DFT results

compound	case	functional	quadrupole coupling eQVzz/h of ²⁷Al [MHz]	net spin on the atom (in its Voronoi cell) [electrons]
bixbyite yttria	Al-vacancy pair (Al_Y–v_O), charge +1, spin 1/2, on the Y site with 6 O at a mean 2.28 Å, about C1 symmetry, nucleus: Al with 4 O at 1.83 to 1.88 Å, part of the defect, 3.72 Å from the atom with the most spin	PBEsol on HSE06 geometries	3.44	0.026